We ran PBEsol on Hg substituting for Ga (site 2 of 3) in Ca2Zn3Ga4Si (C222) (1 in 12) and found that its N(E) within ~0.4 eV of E$_F$ is 0.269 states/eV per atom.

We ran SOGGA on RhPt4Al5 (P4/m) and found that its N(E) within ~0.4 eV of E$_F$ is 0.369 states/eV per atom.

We ran r2SCAN+SOC on TiPt$_9$Cu$_2$ (P4/mmm, no. 123) and found that its N(E) within ~0.4 eV of E$_F$ is 0.840 states/eV per atom.

We ran TM on vanadium-site Nb in Ta$_5$VSn$_2$ (P-4m2, no. 115) (sublattice concentration 1/4) and found that its N(E) within ~0.4 eV of E$_F$ is 1.043 states/eV per atom.

We ran OFR2 on a neutral Mo-on-Zr antisite defect (12-fold site) in Zr$_4$MoIn$_3$ (P4/mmm, no. 123) (simulation box of 32 atoms) and found that its N(E) within ~0.4 eV of E$_F$ is 0.677 states/eV per atom.

We ran vdW-DF-cx on a neutral Li interstitial defect in TaSi$_3$C$_4$ (Amm2, no. 38) (simulation box of 32 atoms) and found that its N(E) within ~0.4 eV of E$_F$ is 0.276 states/eV per atom.

We ran r2SCAN on La4BiSbAsTe (P-1) and found that its N(E) within ~0.4 eV of E$_F$ is 0.331 states/eV per atom and its ΔE$_{mix}$ vs. P-1 La$_4$BiAs$_2$Te and P-1 La$_4$BiSb$_2$Te is -4.010 meV atom⁻¹.

When a neutral vacancy on the Fe sublattice (site 1 of 6) in MnFe$_{14}$Zn (Cmmm, no. 65) (simulation box of 32 atoms) is calculated with r2SCAN, the N(E) within ~0.4 eV of E$_F$ is 0.702 states/eV per atom, the spin polarization near the Fermi level is -55.62 %, the cell spin magnetic moment is 78.09 Bohr magnetons and the largest local magnetic moment (spin contribution) is 3.374 Bohr magnetons.

When Fe-site Pb in FeSn$_2$ (Fmmm, no. 69) (sublattice concentration 1/12) is calculated with LDA, the N(E) within ~0.4 eV of E$_F$ is 0.743 states/eV per atom, the spin polarization near the Fermi level is -3.61 %, the cell spin magnetic moment is 1.371 Bohr magnetons and the largest local magnetic moment (spin contribution) is 1.903 Bohr magnetons.

When Si substituting for Ga in Ba2GaSn6 (Fm-3m) (1 in 4) is calculated with HSE12, the N(E) within ~0.4 eV of E$_F$ is 0.400 states/eV per atom.

We ran HISS on Sr substituting for Ca in CaCu4In (F-43m) (1 in 4) and found that its N(E) within ~0.4 eV of E$_F$ is 0.301 states/eV per atom.

When Mo-site W in ordered Ta$_{0.5}$Nb$_{0.5}$Mo (P4/mmm, no. 123) (x_W = 25%) is calculated with r2SCAN, the N(E) within ~0.4 eV of E$_F$ is 0.712 states/eV per atom.

When BaAg$_3$Sb$_2$ (C2/m, no. 12) is calculated with PBEsol, the N(E) within ~0.4 eV of E$_F$ is 0.244 states/eV per atom, the arithmetic mean of the Voigt and Reuss shear moduli is 20.00 GPa, the VRH Young's modulus is 53.68 GPa, the Voigt-Reuss-Hill Poisson ratio ν$_{VRH}$ is 0.342, the polycrystalline P-wave velocity is 3.265 km/s and the aggregate shear-wave velocity V$_S$ is 1.599 km/s.

We ran MS-PBEl on Ti$_2$BiSb (P2$_1$, no. 4) and found that its N(E) within ~0.4 eV of E$_F$ is 0.617 states/eV per atom.

When Ti$_3$C$_2$O (C2/m, no. 12) is calculated with PBEsol, the N(E) within ~0.4 eV of E$_F$ is 0.335 states/eV per atom.

We ran PBEsol on a neutral vacancy on the O sublattice (3-fold site) in PtAgBi$_2$O$_6$ (R3, no. 146) (simulation box of 30 atoms) (remark: doubtful: the average over energy may be far from the value at the Fermi level itself, and can even change the other way) and found that its N(E) within ~0.4 eV of E$_F$ is 0.355 states/eV per atom.

We ran PBEsol on a neutral Al-on-La antisite defect in La$_2$Cu$_3$ZnAl$_4$ (P-4m2, no. 115) (simulation box of 30 atoms) and found that its N(E) within ~0.4 eV of E$_F$ is 0.500 states/eV per atom.

We ran r2SCAN+rVV10+SOC on HfNi$_4$Al$_3$ (R-3m, no. 166) and found that its N(E) within ~0.4 eV of E$_F$ is 0.492 states/eV per atom.

When Ir-site Ni (next to 6 Al, 2 Ir and 3 Ta) in TaIrAl (P-62m, no. 189) (sublattice concentration 1/9) is calculated with PBEsol, the N(E) within ~0.4 eV of E$_F$ is 0.480 states/eV per atom.

We ran PBEsol on a neutral Pt-on-Y antisite defect in YRhPt$_2$ (P4/mmm, no. 123) (simulation box of 32 atoms) and found that its N(E) within ~0.4 eV of E$_F$ is 0.882 states/eV per atom.

We ran LDA on TaMo$_{15}$ (Pm-3m, no. 221) and found that its N(E) within ~0.4 eV of E$_F$ is 0.622 states/eV per atom.

We ran MS-B86bl on a neutral vacancy on the Ti sublattice in TiTaNi$_2$Si$_2$ (Amm2, no. 38) (simulation box of 24 atoms) and found that its N(E) within ~0.4 eV of E$_F$ is 0.665 states/eV per atom.

We ran r2SCAN on a neutral In-on-Y antisite defect (next to 2 In and 4 Se) in Y$_5$InSe$_4$ (I4/m, no. 87) (simulation box of 30 atoms) and found that its N(E) within ~0.4 eV of E$_F$ is 0.344 states/eV per atom.

We ran PBEsol on ordered Y$_2$Mg$_3$Si$_{0.5}$Ge$_{1.5}$ (P1, no. 1) and found that its N(E) within ~0.4 eV of E$_F$ is 0.496 states/eV per atom and its ΔE$_{mix}$ vs. C2/m Y$_2$Mg$_3$Si$_2$ and C2/m Y$_2$Mg$_3$Ge$_2$ is 1.193 meV atom⁻¹.

When Ta$_2$MnSe$_4$ (P-1, no. 2) is calculated with r2SCAN, the N(E) within ~0.4 eV of E$_F$ is 0.280 states/eV per atom and the largest local magnetic moment (spin contribution) is 4.350 Bohr magnetons.

When ordered W$_{0.375}$Mo$_{0.625}$ (Im-3m, no. 229) is calculated with WC, the N(E) within ~0.4 eV of E$_F$ is 0.605 states/eV per atom.

When Si-site In in Nb$_4$ZnSi (P4/mcc, no. 124) (sublattice concentration 1/4) is calculated with HSE06, the N(E) within ~0.4 eV of E$_F$ is 0.521 states/eV per atom.

We ran r2SCAN on a neutral vacancy on the Ca sublattice in ordered Ba$_{0.5}$Ca$_{0.5}$ZnGe (P-3m1, no. 164) (simulation box of 24 atoms) and found that its N(E) within ~0.4 eV of E$_F$ is 0.423 states/eV per atom.

When La$_5$ZnPb$_3$ (P6$_3$/mcm, no. 193) is calculated with r2SCAN, the N(E) within ~0.4 eV of E$_F$ is 1.021 states/eV per atom, the arithmetic mean of the Voigt and Reuss shear moduli is 20.87 GPa, the VRH Young's modulus is 54.77 GPa, the C11 is 89.24 GPa, the C12 is 49.84 GPa and the C13 is 30.43 GPa.

We ran HSE06 on In-site Si in Y$_4$InSnC$_2$ (P-6m2, no. 187) (sublattice concentration 1/4) and found that its N(E) within ~0.4 eV of E$_F$ is 0.230 states/eV per atom.

We ran PBEsol on BaNb6ZnO9 (Pmm2) (middle pair) and found that its N(E) within ~0.4 eV of E$_F$ is 0.322 states/eV per atom.

When Mo$_3$IrPt$_2$ (P2/m, no. 10) is calculated with r2SCAN+SOC, the N(E) within ~0.4 eV of E$_F$ is 0.566 states/eV per atom.